How well do first-principles methods describe Ru-1212 (Sr2GdCu2RuO8) (P4/mmm)?

### Bulk modulus
| source | value | notes |
|---|---|---|
| r2SCAN | 150 GPa | calculated |
| expt. | 147 GPa | tetragonal Gd-1212, powder, 298 K, Birch-Murnaghan fit to 32 GPa, B0' = 8.5, synchrotron XRD |